non-crystalline InGaZnO<sub>4</sub> formed by cooling at 3 kelvin per picosecond, Ga atom (bonded to 4 O and 1 H; to 4 O without the defect; 1.78 Å from the defect) at interstitial H (charge -1; as H on metal; nearest metals Zn at 1.7 Å, Ga at 1.8 Å, Ga at 3.0 Å, Zn at 3.3 Å and Ga at 3.3 Å)
functional: HSE06 on r²SCAN geometries
remark: such values missed their lab check; a learned potential made the glass; usually not the lowest form at this charge; includes a lasting rearrangement of the glass; the sign means little, as η is near 1
⁷¹Ga quadrupolar coupling constant C_Q: -13.5 MHz